DFT results

With HISS, we obtain for the (100) face of InRhO3 perovskite (8.1 Å thin film) an ionization energy of 6.71 eV. With MS-B86bl, we obtain for the (110) face of orthorhombic CoNi2Te2 in Ibam (10.3 Å thin film) (remark: doubtful: it includes the strain energy of another functional's geometry) a surface energy σ of 1.01 J/m². Calculations on the (010) face of orthorhombic TiW2NbO8 in Cmm2 (10.3 Å thin film) with LDA (remark: doubtful: it includes the strain energy of another functional's geometry) yield a surface energy σ of 1.52 J/m². Calculations on the (11-20) face of rhombohedral ordered In0.25Al0.75As0.5Sb0.5 in R3m (8.5 Å thin film) with MACE-MPA-0+D3(BJ) (machine-learned potential) yield a surface energy σ of 0.69 J/m². Calculations on Sb replacing Se (site 4 of 4) in monoclinic HfZr2TaSe8 in C2/m (1/16 substitution) with mBEEF (remark: doubtful: it includes the strain energy of another functional's geometry) yield a substitution energy of 2.52 eV. With HSE06, we obtain for the (0001) surface of Mn in P63/mmc (5.9 Å film) a calculated band gap Eg of 0.00 eV. Experimentally, bulk Mn (phase not stated) has a band gap of 0 eV (a metal, no gap). With HSE06, we obtain for Nb5W in Cmmm a mean density of states in a window of roughly ±0.4 eV centred on EF of 1.028 states/eV per atom. With rMS-RPBEl, we obtain for a (110)-oriented slab of HfTiNbSn (slab thickness of about 12 Å) a calculated band gap Eg of 0.00 eV.